DFT results

crystal, case, theory, binding energy (positive if they attract) (Fermi level at mid-gap) [eV], binding energy (positive if they attract) (Fermi level at the conduction band's bottom) [eV], binding energy (positive if they attract) (between neutral defects) [eV]
baddeleyite-type HfO2, pair made of a magnesium-on-hafnium substitution and a nitrogen-on-oxygen substitution, hybrid DFT (HSE06), -0.75, -0.75, 2.74